With rVV10, we obtain for orthorhombic WP2 a density of states within about 0.2 eV of the Fermi level of 0.182 states/eV per atom. Calculations on TiW2C2 in Immm, #71 with optB86b-vdW yield a density of states within about 0.2 eV of the Fermi level of 0.418 states/eV per atom. Calculations on Zr4CN3 in Pm, #6 (on the lattice of Nb4CN3) with DFT-PBEsol yield a density of states within about 0.2 eV of the Fermi level of 0.301 states/eV per atom. With DFT-PBEsol, we obtain for Ti2FeIr2PdAl2 in P-4m2, #115 a density of states within about 0.2 eV of the Fermi level of 0.470 states/eV per atom, a spin polarisation near the Fermi level of 31.10 % and a largest spin moment on one atom of 0.716 μB. With SOGGA11, we obtain for V3CuN in Pm-3m, #221 a density of states within about 0.2 eV of the Fermi level of 1.146 states/eV per atom, a shear modulus (Hill average) of 78.81 GPa, a Young's modulus (Hill average) of 209.3 GPa, an elastic constant C11 of 323.9 GPa, an elastic constant C12 of 142.7 GPa and an elastic constant C44 of 71.79 GPa. With DFT-PBEsol, we obtain for Ti2TaWN2 in P4mm, #99 a density of states within about 0.2 eV of the Fermi level of 0.843 states/eV per atom, a shear modulus (Hill average) of 114.0 GPa, a Young's modulus (Hill average) of 295.0 GPa, an elastic constant C11 of 437.4 GPa, an elastic constant C12 of 192.7 GPa and an elastic constant C13 of 163.8 GPa. Calculations on Pd2In3 in P-3m1, #164 (+2% uniaxial strain along [11-20]) with TASK yield a density of states within about 0.2 eV of the Fermi level of 0.265 states/eV per atom. Calculations on TaNbAu2 in P4/mmm, #123 (on the lattice of TaNbPd2) with DFT (LDA) yield a density of states within about 0.2 eV of the Fermi level of 0.744 states/eV per atom. Calculations on SrCa3Rh in Pm-3m, #221 with r²SCAN+rVV10 yield a density of states within about 0.2 eV of the Fermi level of 0.813 states/eV per atom. With LDA (VWN), we obtain for Zr2MoPd in P4/mmm, #123 a density of states within about 0.2 eV of the Fermi level of 0.666 states/eV per atom and a mean Fermi velocity of 3.667 10⁵ m/s. Calculations on TiAg4Al in Cmmm with TM yield a density of states within about 0.2 eV of the Fermi level of 0.400 states/eV per atom. Calculations on NiRh4Al5 in P4/m, #83 with WC yield a density of states within about 0.2 eV of the Fermi level of 0.415 states/eV per atom.